We ran r²SCAN+rVV10 on In2GaNpCl6 in R3 and found that its m*_DOS (electrons) is 11 m₀, its N_c at 300 K is 8.8e+20 per cm³, its separation between the lowest conduction band and the next one of the same spin is 0.08 eV, its E_CBM(opposite spin) − E_CBM is 0.30 eV, its hole mass is 30 m₀ and its density of states effective mass of holes is 9.8 m₀.
We ran r2SCAN meta-GGA on orthorhombic RbAgCO₃ in Ibca, orthorhombic and found that its m*_DOS (electrons) is 2.0 m₀, its N_c at 300 K is 7.1e+19 per cm³, its energy offset of the second conduction band from the first is 0.46 eV, its hole mass is 5.7 m₀, its density of states effective mass of holes is 8.7 m₀ and its effective density of states for holes at T = 300 K is 6.4e+20 per cm³.
We ran r2SCAN meta-GGA on monoclinic HgCrTeO₆ in C2/c, monoclinic and found that its m*_DOS (electrons) is 12 m₀, its N_c at 300 K is 9.9e+20 per cm³, its separation between the lowest conduction band and the next one of the same spin is 0.00 eV, its hole mass is 14 m₀, its density of states effective mass of holes is 9.1 m₀ and its effective density of states for holes at T = 300 K is 6.9e+20 per cm³.
We ran r2SCAN meta-GGA on monoclinic Li₂AgF₄ in C2/c, monoclinic and found that its m*_DOS (electrons) is 32 m₀, its N_c at 300 K is 4.5e+21 per cm³, its separation between the lowest conduction band and the next one of the same spin is 0.00 eV, its density of states effective mass of holes is 24 m₀, its effective density of states for holes at T = 300 K is 2.9e+21 per cm³ and its ΔE to next VB (same spin) is 0.00 eV.
When triclinic C₁₇H₁₇N₃O₄ in P1, triclinic is calculated with r²SCAN+rVV10, the m*_DOS (electrons) is 7.0 m₀, the N_c at 300 K is 4.6e+20 per cm³, the energy offset of the second conduction band from the first is 0.21 eV, the hole mass is 2.4 m₀, the density of states effective mass of holes is 2.3 m₀ and the effective density of states for holes at T = 300 K is 8.8e+19 per cm³.
When tetragonal CaB₂C₂ in I4/mcm, tetragonal is calculated with r2SCAN meta-GGA, the m*_DOS (electrons) is 1.1 m₀, the N_c at 300 K is 2.7e+19 per cm³, the energy offset of the second conduction band from the first is 2.81 eV, the hole mass is 0.54 m₀, the density of states effective mass of holes is 1.7 m₀ and the effective density of states for holes at T = 300 K is 5.7e+19 per cm³.
We ran r²SCAN+rVV10 on orthorhombic C₇H₃NO₆U in P2₁2₁2₁, orthorhombic and found that its m*_DOS (electrons) is 41 m₀, its N_c at 300 K is 6.5e+21 per cm³, its energy offset of the second conduction band from the first is 0.00 eV, its hole mass is 10 m₀, its density of states effective mass of holes is 8.1 m₀ and its effective density of states for holes at T = 300 K is 5.8e+20 per cm³.
When LiMnRuO6 in C2 is calculated with r2SCAN meta-GGA, the m*_DOS (electrons) is 8.2 m₀, the N_c at 300 K is 5.9e+20 per cm³, the separation between the lowest conduction band and the next one of the same spin is 0.22 eV, the hole mass is 4.4 m₀, the density of states effective mass of holes is 4.6 m₀ and the effective density of states for holes at T = 300 K is 2.5e+20 per cm³.
When monoclinic Rb₃Ac₂BiS₆ in C2/m, monoclinic is calculated with r²SCAN+rVV10, the m*_DOS (electrons) is 1.7 m₀, the N_c at 300 K is 5.7e+19 per cm³, the energy offset of the second conduction band from the first is 0.22 eV, the hole mass is 3.6 m₀, the density of states effective mass of holes is 9.8 m₀ and the effective density of states for holes at T = 300 K is 7.6e+20 per cm³.
We ran r2SCAN meta-GGA on monoclinic SnGeF₆ in C2/c, monoclinic and found that its m*_DOS (electrons) is 1.1 m₀, its N_c at 300 K is 2.9e+19 per cm³, its energy offset of the second conduction band from the first is 0.64 eV, its hole mass is 6.2 m₀, its density of states effective mass of holes is 14 m₀ and its effective density of states for holes at T = 300 K is 1.3e+21 per cm³.
We ran r²SCAN+U on rhombohedral Ca₂ErUO₆ in R3, rhombohedral and found that its m*_DOS (electrons) is 7.2 m₀, its N_c at 300 K is 4.8e+20 per cm³, its separation between the lowest conduction band and the next one of the same spin is 0.00 eV, its E_CBM(opposite spin) − E_CBM is 0.19 eV, its density of states effective mass of holes is 37 m₀ and its effective density of states for holes at T = 300 K is 5.7e+21 per cm³.
When K2PbVCl6 in P-1 is calculated with r²SCAN+U+rVV10, the m*_DOS (electrons) is 2.7 m₀, the N_c at 300 K is 1.1e+20 per cm³, the separation between the lowest conduction band and the next one of the same spin is 0.00 eV, the hole mass is 15 m₀, the density of states effective mass of holes is 12 m₀ and the effective density of states for holes at T = 300 K is 1e+21 per cm³.
When monoclinic ZnMoF₅ in P2₁/c, monoclinic is calculated with r²SCAN+U, the m*_DOS (electrons) is 0.37 m₀, the N_c at 300 K is 5.8e+18 per cm³, the separation between the lowest conduction band and the next one of the same spin is 0.49 eV, the E_CBM(opposite spin) − E_CBM is 0.20 eV, the hole mass is 11 m₀ and the density of states effective mass of holes is 10 m₀.
When perovskite neodymium chromite is calculated with r²SCAN+U, the m*_DOS (electrons) is 3.2 m₀, the N_c at 300 K is 1.4e+20 per cm³, the separation between the lowest conduction band and the next one of the same spin is 0.00 eV, the hole mass is 4.0 m₀, the density of states effective mass of holes is 7.3 m₀ and the effective density of states for holes at T = 300 K is 4.9e+20 per cm³.
When triclinic Y₅GaS₉ in P1̄, triclinic is calculated with r²SCAN+rVV10, the m*_DOS (electrons) is 1.3 m₀, the N_c at 300 K is 3.6e+19 per cm³, the energy offset of the second conduction band from the first is 0.08 eV, the hole mass is 1.5 m₀, the density of states effective mass of holes is 1.7 m₀ and the effective density of states for holes at T = 300 K is 5.6e+19 per cm³.
We ran r²SCAN+rVV10 on NH4HS2O7 in P21/c and found that its m*_DOS (electrons) is 0.61 m₀, its N_c at 300 K is 1.2e+19 per cm³, its energy offset of the second conduction band from the first is 0.70 eV, its hole mass is 24 m₀, its density of states effective mass of holes is 15 m₀ and its effective density of states for holes at T = 300 K is 1.5e+21 per cm³.
We ran r²SCAN+rVV10 on monoclinic KLiScBr₅ in C2/c, monoclinic and found that its m*_DOS (electrons) is 4.2 m₀, its N_c at 300 K is 2.1e+20 per cm³, its energy offset of the second conduction band from the first is 0.06 eV, its hole mass is 3.0 m₀, its density of states effective mass of holes is 3.8 m₀ and its effective density of states for holes at T = 300 K is 1.9e+20 per cm³.
When monoclinic PbPt(PO₄)₂ in C2/m, monoclinic is calculated with r2SCAN meta-GGA, the m*_DOS (electrons) is 2.5 m₀, the N_c at 300 K is 9.8e+19 per cm³, the energy offset of the second conduction band from the first is 0.76 eV, the hole mass is 3.6 m₀, the density of states effective mass of holes is 5.2 m₀ and the effective density of states for holes at T = 300 K is 2.9e+20 per cm³.
When TlIn3S5 in C2/m is calculated with r2SCAN meta-GGA, the m*_DOS (electrons) is 1.2 m₀, the N_c at 300 K is 3.1e+19 per cm³, the energy offset of the second conduction band from the first is 0.37 eV, the hole mass is 1.5 m₀, the density of states effective mass of holes is 3.5 m₀ and the effective density of states for holes at T = 300 K is 1.6e+20 per cm³.
When tetragonal HfGeVO₆ in P4₂nm, tetragonal is calculated with r²SCAN+U, the m*_DOS (electrons) is 14 m₀, the N_c at 300 K is 1.3e+21 per cm³, the separation between the lowest conduction band and the next one of the same spin is 0.10 eV, the hole mass is 7.3 m₀, the density of states effective mass of holes is 12 m₀ and the effective density of states for holes at T = 300 K is 1e+21 per cm³.
When triclinic Co₃Mn₃Nb₂O₁₆ in P1, triclinic is calculated with r²SCAN+U, the m*_DOS (electrons) is 5.2 m₀, the N_c at 300 K is 3e+20 per cm³, the separation between the lowest conduction band and the next one of the same spin is 0.03 eV, the E_CBM(opposite spin) − E_CBM is 0.08 eV, the hole mass is 6.6 m₀ and the density of states effective mass of holes is 4.9 m₀.
When monoclinic CsRb₂K₂ReO₆ in C2/m, monoclinic is calculated with r2SCAN meta-GGA, the m*_DOS (electrons) is 2.1 m₀, the N_c at 300 K is 7.8e+19 per cm³, the energy offset of the second conduction band from the first is 0.24 eV, the hole mass is 6.2 m₀, the density of states effective mass of holes is 16 m₀ and the effective density of states for holes at T = 300 K is 1.6e+21 per cm³.
When Cs2HgCdCl6 in Fm-3m is calculated with r²SCAN+rVV10, the m*_DOS (electrons) is 0.23 m₀, the N_c at 300 K is 2.7e+18 per cm³, the energy offset of the second conduction band from the first is 4.90 eV, the hole mass is 0.67 m₀, the density of states effective mass of holes is 4.2 m₀ and the effective density of states for holes at T = 300 K is 2.2e+20 per cm³.
We ran r2SCAN meta-GGA on monoclinic Rb₃HfF₇ in Cm, monoclinic and found that its m*_DOS (electrons) is 0.61 m₀, its N_c at 300 K is 1.2e+19 per cm³, its energy offset of the second conduction band from the first is 1.20 eV, its hole mass is 33 m₀, its density of states effective mass of holes is 27 m₀ and its effective density of states for holes at T = 300 K is 3.5e+21 per cm³.
When K3CuF6 in P-1 is calculated with r2SCAN meta-GGA, the m*_DOS (electrons) is 35 m₀, the N_c at 300 K is 5.2e+21 per cm³, the separation between the lowest conduction band and the next one of the same spin is 0.00 eV, the density of states effective mass of holes is 40 m₀, the effective density of states for holes at T = 300 K is 6.3e+21 per cm³ and the ΔE to next VB (same spin) is 0.00 eV.
We ran r2SCAN meta-GGA on monoclinic Na₃PtO₄ in P2/c, monoclinic and found that its m*_DOS (electrons) is 19 m₀, its N_c at 300 K is 2.1e+21 per cm³, its separation between the lowest conduction band and the next one of the same spin is 0.00 eV, its hole mass is 1.9 m₀, its density of states effective mass of holes is 2.3 m₀ and its effective density of states for holes at T = 300 K is 8.5e+19 per cm³.
When triclinic C₂₀H₁₆Br₂CuN₈O₈ in P1̄, triclinic is calculated with r²SCAN+rVV10, the m*_DOS (electrons) is 12 m₀, the N_c at 300 K is 1e+21 per cm³, the separation between the lowest conduction band and the next one of the same spin is 0.57 eV, the E_CBM(opposite spin) − E_CBM is 0.59 eV, the hole mass is 5.5 m₀ and the density of states effective mass of holes is 5.8 m₀.
When Ca₃Al₂Ge₃O₁₂ garnet is calculated with r2SCAN meta-GGA, the m*_DOS (electrons) is 0.39 m₀, the N_c at 300 K is 6e+18 per cm³, the energy offset of the second conduction band from the first is 1.79 eV, the hole mass is 7.5 m₀, the density of states effective mass of holes is 11 m₀ and the effective density of states for holes at T = 300 K is 8.6e+20 per cm³.
We ran r2SCAN meta-GGA on rhombohedral yttrium scandate in R3̄, rhombohedral and found that its m*_DOS (electrons) is 5.5 m₀, its N_c at 300 K is 3.2e+20 per cm³, its energy offset of the second conduction band from the first is 0.02 eV, its hole mass is 3.3 m₀, its density of states effective mass of holes is 15 m₀ and its effective density of states for holes at T = 300 K is 1.4e+21 per cm³.
When C16H6F10N2 in P-1 is calculated with r²SCAN+rVV10, the m*_DOS (electrons) is 11 m₀, the N_c at 300 K is 8.8e+20 per cm³, the energy offset of the second conduction band from the first is 1.05 eV, the hole mass is 2.7 m₀, the density of states effective mass of holes is 2.7 m₀ and the effective density of states for holes at T = 300 K is 1.1e+20 per cm³.
When triclinic KHg₂RuCl₈ in P1̄, triclinic is calculated with r²SCAN+rVV10, the m*_DOS (electrons) is 20 m₀, the N_c at 300 K is 2.2e+21 per cm³, the separation between the lowest conduction band and the next one of the same spin is 1.17 eV, the hole mass is 5.1 m₀, the density of states effective mass of holes is 8.4 m₀ and the effective density of states for holes at T = 300 K is 6.1e+20 per cm³.
We ran r²SCAN+rVV10 on monoclinic K₃ScSb₂Se₆ in C2/m, monoclinic and found that its m*_DOS (electrons) is 0.99 m₀, its N_c at 300 K is 2.5e+19 per cm³, its energy offset of the second conduction band from the first is 0.67 eV, its hole mass is 0.58 m₀, its density of states effective mass of holes is 4.3 m₀ and its effective density of states for holes at T = 300 K is 2.3e+20 per cm³.